{"compound": "oxygen–krypton neutral-atom pair in isolation", "system": "lowest-energy electronic solution found, head-on encounter, energy as E_CM", "method": "scalar-relativistic Hartree-Fock", "remark": "not checked against measurements", "internuclear separation at closest approach for E = 1 eV [Å]": 2.240, "internuclear separation at closest approach for E = 3 eV [Å]": 1.892, "internuclear separation at closest approach for E = 10 eV [Å]": 1.312, "internuclear separation at closest approach for E = 30 eV [Å]": 1.078, "internuclear separation at closest approach for E = 100 eV [Å]": 0.850, "internuclear separation at closest approach for E = 300 eV [Å]": 0.637}
{"compound": "an isolated pair of neutral Ge and Re atoms", "system": "lowest electronic state found, head-on collision, by centre-of-mass energy", "method": "scalar-relativistic r2SCAN", "remark": "not checked against measurements; lacks spin-orbit coupling, which matters here", "internuclear separation at closest approach for E = 1 eV [Å]": 1.794, "internuclear separation at closest approach for E = 3 eV [Å]": 1.728, "internuclear separation at closest approach for E = 10 eV [Å]": 1.590, "internuclear separation at closest approach for E = 30 eV [Å]": 1.389, "internuclear separation at closest approach for E = 100 eV [Å]": 1.127}
{"compound": "an isolated pair of neutral Fe and Os atoms", "system": "lowest electronic state found, head-on collision, by centre-of-mass energy", "method": "scalar-relativistic MP2", "remark": "not checked against measurements; lacks spin-orbit coupling, which matters here", "internuclear separation at closest approach for E = 100 eV [Å]": 1.053}
{"compound": "chlorine–xenon neutral-atom pair in isolation", "system": "lowest-energy electronic solution found, head-on encounter, energy as E_CM", "method": "scalar-relativistic LDA", "remark": "not checked against measurements", "internuclear separation at closest approach for E = 1000 eV [Å]": 0.592, "internuclear separation at closest approach for E = 3000 eV [Å]": 0.3988}
{"compound": "strontium–yttrium neutral-atom pair in isolation", "system": "lowest-energy electronic solution found, head-on encounter, energy as E_CM", "method": "scalar-relativistic Hartree-Fock", "remark": "not checked against measurements", "internuclear separation at closest approach for E = 1000 eV [Å]": 0.641, "internuclear separation at closest approach for E = 3000 eV [Å]": 0.4597}
{"compound": "rubidium–tungsten neutral-atom pair in isolation", "system": "lowest-energy electronic solution found, head-on encounter, energy as E_CM", "method": "scalar-relativistic ωB97M-V", "remark": "not checked against measurements", "internuclear separation at closest approach for E = 300 eV [Å]": 0.938, "internuclear separation at closest approach for E = 1000 eV [Å]": 0.691, "internuclear separation at closest approach for E = 3000 eV [Å]": 0.510}
{"compound": "iridium–mercury neutral-atom pair in isolation", "system": "lowest-energy electronic solution found, head-on encounter, energy as E_CM", "method": "scalar-relativistic Hartree-Fock", "remark": "not checked against measurements; lacks spin-orbit coupling, which matters here", "internuclear separation at closest approach for E = 1 eV [Å]": 2.370, "internuclear separation at closest approach for E = 3 eV [Å]": 2.146, "internuclear separation at closest approach for E = 10 eV [Å]": 1.877, "internuclear separation at closest approach for E = 30 eV [Å]": 1.601, "internuclear separation at closest approach for E = 100 eV [Å]": 1.293}
{"compound": "chlorine–rubidium neutral-atom pair in isolation", "system": "lowest-energy electronic solution found, head-on encounter, energy as E_CM", "method": "scalar-relativistic PBE0", "remark": "not checked against measurements", "internuclear separation at closest approach for E = 1000 eV [Å]": 0.533, "internuclear separation at closest approach for E = 3000 eV [Å]": 0.3581}
{"compound": "boron–indium neutral-atom pair in isolation", "system": "lowest-energy electronic solution found, head-on encounter, energy as E_CM", "method": "scalar-relativistic MP2", "remark": "not checked against measurements", "internuclear separation at closest approach for E = 1000 eV [Å]": 0.3953, "internuclear separation at closest approach for E = 3000 eV [Å]": 0.251}
{"compound": "lithium–oxygen neutral-atom pair in isolation", "system": "lowest-energy electronic solution found, head-on encounter, energy as E_CM", "method": "scalar-relativistic MP2", "remark": "not checked against measurements", "internuclear separation at closest approach for E = 1 eV [Å]": 1.091, "internuclear separation at closest approach for E = 3 eV [Å]": 1.027, "internuclear separation at closest approach for E = 10 eV [Å]": 0.887, "internuclear separation at closest approach for E = 30 eV [Å]": 0.674, "internuclear separation at closest approach for E = 100 eV [Å]": 0.4308, "internuclear separation at closest approach for E = 300 eV [Å]": 0.2825}
{"compound": "magnesium–iodine neutral-atom pair in isolation", "system": "lowest-energy electronic solution found, head-on encounter, energy as E_CM", "method": "scalar-relativistic MP2", "remark": "not checked against measurements", "internuclear separation at closest approach for E = 1 eV [Å]": 1.939, "internuclear separation at closest approach for E = 3 eV [Å]": 1.838, "internuclear separation at closest approach for E = 10 eV [Å]": 1.628, "internuclear separation at closest approach for E = 30 eV [Å]": 1.351, "internuclear separation at closest approach for E = 100 eV [Å]": 1.027, "internuclear separation at closest approach for E = 300 eV [Å]": 0.783}
{"compound": "calcium–silver neutral-atom pair in isolation", "system": "lowest-energy electronic solution found, head-on encounter, energy as E_CM", "method": "scalar-relativistic ωB97M-V", "remark": "not checked against measurements", "internuclear separation at closest approach for E = 1 eV [Å]": 2.097, "internuclear separation at closest approach for E = 3 eV [Å]": 1.906, "internuclear separation at closest approach for E = 10 eV [Å]": 1.621, "internuclear separation at closest approach for E = 30 eV [Å]": 1.347, "internuclear separation at closest approach for E = 100 eV [Å]": 1.055, "internuclear separation at closest approach for E = 300 eV [Å]": 0.816}
{"compound": "fluorine–rhodium neutral-atom pair in isolation", "system": "lowest-energy electronic solution found, head-on encounter, energy as E_CM", "method": "scalar-relativistic Hartree-Fock", "remark": "not checked against measurements", "internuclear separation at closest approach for E = 1 eV [Å]": 1.550, "internuclear separation at closest approach for E = 3 eV [Å]": 1.475, "internuclear separation at closest approach for E = 10 eV [Å]": 1.313, "internuclear separation at closest approach for E = 30 eV [Å]": 1.113, "internuclear separation at closest approach for E = 100 eV [Å]": 0.870, "internuclear separation at closest approach for E = 300 eV [Å]": 0.661}
{"compound": "silicon–arsenic neutral-atom pair in isolation", "system": "lowest-energy electronic solution found, head-on encounter, energy as E_CM", "method": "scalar-relativistic ωB97M-V", "remark": "not checked against measurements", "internuclear separation at closest approach for E = 1000 eV [Å]": 0.487, "internuclear separation at closest approach for E = 3000 eV [Å]": 0.3217}
{"compound": "molybdenum–indium neutral-atom pair in isolation", "system": "lowest-energy electronic solution found, head-on encounter, energy as E_CM", "method": "scalar-relativistic LDA", "remark": "not checked against measurements", "internuclear separation at closest approach for E = 1 eV [Å]": 2.072, "internuclear separation at closest approach for E = 3 eV [Å]": 1.951, "internuclear separation at closest approach for E = 10 eV [Å]": 1.729, "internuclear separation at closest approach for E = 30 eV [Å]": 1.487, "internuclear separation at closest approach for E = 100 eV [Å]": 1.193, "internuclear separation at closest approach for E = 300 eV [Å]": 0.935}
{"compound": "an isolated pair of neutral V and Co atoms", "system": "lowest electronic state found, head-on collision, by centre-of-mass energy", "method": "scalar-relativistic PBE0", "remark": "not checked against measurements", "internuclear separation at closest approach for E = 1 eV [Å]": 1.532, "internuclear separation at closest approach for E = 3 eV [Å]": 1.423, "internuclear separation at closest approach for E = 10 eV [Å]": 1.269, "internuclear separation at closest approach for E = 30 eV [Å]": 1.103, "internuclear separation at closest approach for E = 100 eV [Å]": 0.890, "internuclear separation at closest approach for E = 300 eV [Å]": 0.693}
{"compound": "aluminum–platinum neutral-atom pair in isolation", "system": "lowest-energy electronic solution found, head-on encounter, energy as E_CM", "method": "scalar-relativistic CCSD(T)", "remark": "not checked against measurements; lacks spin-orbit coupling, which matters here", "internuclear separation at closest approach for E = 1 eV [Å]": 1.666, "internuclear separation at closest approach for E = 3 eV [Å]": 1.606, "internuclear separation at closest approach for E = 10 eV [Å]": 1.470, "internuclear separation at closest approach for E = 30 eV [Å]": 1.280, "internuclear separation at closest approach for E = 100 eV [Å]": 1.035}
{"compound": "an isolated pair of neutral Si and Cs atoms", "system": "lowest electronic state found, head-on collision, by centre-of-mass energy", "method": "scalar-relativistic MP2", "remark": "not checked against measurements", "internuclear separation at closest approach for E = 1 eV [Å]": 2.311, "internuclear separation at closest approach for E = 3 eV [Å]": 2.063, "internuclear separation at closest approach for E = 10 eV [Å]": 1.755, "internuclear separation at closest approach for E = 30 eV [Å]": 1.462, "internuclear separation at closest approach for E = 100 eV [Å]": 1.123, "internuclear separation at closest approach for E = 300 eV [Å]": 0.822}
{"compound": "chromium–cobalt neutral-atom pair in isolation", "system": "lowest-energy electronic solution found, head-on encounter, energy as E_CM", "method": "scalar-relativistic PBE0", "remark": "not checked against measurements", "internuclear separation at closest approach for E = 1000 eV [Å]": 0.512, "internuclear separation at closest approach for E = 3000 eV [Å]": 0.3545}
{"compound": "niobium–lutetium neutral-atom pair in isolation", "system": "lowest-energy electronic solution found, head-on encounter, energy as E_CM", "method": "scalar-relativistic PBE0", "remark": "not checked against measurements", "internuclear separation at closest approach for E = 1000 eV [Å]": 0.696, "internuclear separation at closest approach for E = 3000 eV [Å]": 0.515}
{"compound": "helium–tantalum neutral-atom pair in isolation", "system": "lowest-energy electronic solution found, head-on encounter, energy as E_CM", "method": "scalar-relativistic MP2", "remark": "not checked against measurements; lacks spin-orbit coupling, which matters here", "internuclear separation at closest approach for E = 1 eV [Å]": 1.728, "internuclear separation at closest approach for E = 3 eV [Å]": 1.427, "internuclear separation at closest approach for E = 10 eV [Å]": 1.161, "internuclear separation at closest approach for E = 30 eV [Å]": 0.919, "internuclear separation at closest approach for E = 100 eV [Å]": 0.662}
{"compound": "an isolated pair of neutral Al and Sn atoms", "system": "lowest electronic state found, head-on collision, by centre-of-mass energy", "method": "scalar-relativistic PBE0", "remark": "not checked against measurements", "internuclear separation at closest approach for E = 1 eV [Å]": 1.963, "internuclear separation at closest approach for E = 3 eV [Å]": 1.829, "internuclear separation at closest approach for E = 10 eV [Å]": 1.590, "internuclear separation at closest approach for E = 30 eV [Å]": 1.313, "internuclear separation at closest approach for E = 100 eV [Å]": 1.018, "internuclear separation at closest approach for E = 300 eV [Å]": 0.783}
{"compound": "titanium–niobium neutral-atom pair in isolation", "system": "lowest-energy electronic solution found, head-on encounter, energy as E_CM", "method": "scalar-relativistic CCSD(T)", "remark": "not checked against measurements", "internuclear separation at closest approach for E = 3 eV [Å]": 1.541, "internuclear separation at closest approach for E = 10 eV [Å]": 1.417, "internuclear separation at closest approach for E = 30 eV [Å]": 1.247, "internuclear separation at closest approach for E = 100 eV [Å]": 1.017, "internuclear separation at closest approach for E = 1000 eV [Å]": 0.577, "internuclear separation at closest approach for E = 3000 eV [Å]": 0.3965}
{"compound": "molybdenum–tin neutral-atom pair in isolation", "system": "lowest-energy electronic solution found, head-on encounter, energy as E_CM", "method": "scalar-relativistic Hartree-Fock", "remark": "not checked against measurements", "internuclear separation at closest approach for E = 1000 eV [Å]": 0.704, "internuclear separation at closest approach for E = 3000 eV [Å]": 0.502}
{"compound": "calcium–gold neutral-atom pair in isolation", "system": "lowest-energy electronic solution found, head-on encounter, energy as E_CM", "method": "scalar-relativistic r2SCAN", "remark": "not checked against measurements", "internuclear separation at closest approach for E = 1000 eV [Å]": 0.633, "internuclear separation at closest approach for E = 3000 eV [Å]": 0.4472}
{"compound": "calcium–krypton neutral-atom pair in isolation", "system": "lowest-energy electronic solution found, head-on encounter, energy as E_CM", "method": "scalar-relativistic LDA", "remark": "not checked against measurements", "internuclear separation at closest approach for E = 1 eV [Å]": 2.363, "internuclear separation at closest approach for E = 3 eV [Å]": 2.064, "internuclear separation at closest approach for E = 10 eV [Å]": 1.736, "internuclear separation at closest approach for E = 30 eV [Å]": 1.423, "internuclear separation at closest approach for E = 100 eV [Å]": 1.079, "internuclear separation at closest approach for E = 300 eV [Å]": 0.803}
{"compound": "an isolated pair of neutral Mg and Cr atoms", "system": "lowest electronic state found, head-on collision, by centre-of-mass energy", "method": "scalar-relativistic LDA", "remark": "not checked against measurements", "internuclear separation at closest approach for E = 1000 eV [Å]": 0.4214, "internuclear separation at closest approach for E = 3000 eV [Å]": 0.2722}
{"compound": "an isolated pair of neutral S and Re atoms", "system": "lowest electronic state found, head-on collision, by centre-of-mass energy", "method": "scalar-relativistic r2SCAN", "remark": "not checked against measurements", "internuclear separation at closest approach for E = 300 eV [Å]": 0.818, "internuclear separation at closest approach for E = 1000 eV [Å]": 0.583, "internuclear separation at closest approach for E = 3000 eV [Å]": 0.412}
{"compound": "titanium–manganese neutral-atom pair in isolation", "system": "lowest-energy electronic solution found, head-on encounter, energy as E_CM", "method": "scalar-relativistic r2SCAN", "remark": "not checked against measurements", "internuclear separation at closest approach for E = 300 eV [Å]": 0.688, "internuclear separation at closest approach for E = 1000 eV [Å]": 0.504, "internuclear separation at closest approach for E = 3000 eV [Å]": 0.3376}
{"compound": "an isolated pair of neutral Tc atoms", "system": "lowest electronic state found, head-on collision, by centre-of-mass energy", "method": "scalar-relativistic LDA", "remark": "not checked against measurements", "internuclear separation at closest approach for E = 1000 eV [Å]": 0.677, "internuclear separation at closest approach for E = 3000 eV [Å]": 0.4805}
{"compound": "pair of neutral Ne atoms in vacuum", "system": "lowest-energy electronic solution found, head-on encounter, energy as E_CM", "method": "scalar-relativistic PBE0", "remark": "the same calculation in r2SCAN missed its lab check on noble gases' repulsion below 80 eV", "internuclear separation at closest approach for E = 1 eV [Å]": 1.785, "internuclear separation at closest approach for E = 3 eV [Å]": 1.549, "internuclear separation at closest approach for E = 10 eV [Å]": 1.288, "internuclear separation at closest approach for E = 30 eV [Å]": 1.043, "internuclear separation at closest approach for E = 100 eV [Å]": 0.688, "internuclear separation at closest approach for E = 300 eV [Å]": 0.4821}
{"compound": "gallium–ruthenium neutral-atom pair in isolation", "system": "lowest-energy electronic solution found, head-on encounter, energy as E_CM", "method": "scalar-relativistic LDA", "remark": "not checked against measurements", "internuclear separation at closest approach for E = 1000 eV [Å]": 0.614, "internuclear separation at closest approach for E = 3000 eV [Å]": 0.4427}